{"compound": "FeRhCoSi", "space_group": "F-43m", "method": "PBEsol+SOC", "magnetic moment [μ_B/atom]": 1.20}
{"compound": "TaMnFeSn", "space_group": "F-43m", "method": "r2SCAN", "lattice parameter along the a axis [Å]": 6.093, "density [g cm⁻³]": 12.05, "⟨dNN⟩ [Å]": 2.638}